| Compound | Symmetry | System | Method | Result |
|---|---|---|---|---|
| NaLaHf2O6 | Amm2 | - | r²SCAN | E_form -3.60 eV atom⁻¹ |
| Hf2ZrTiO8 | P-42m, tetragonal | uniaxial strain ∥ [110]: -2% | GGA-PBE | theoretical VBM–CBM gap 3.33 eV |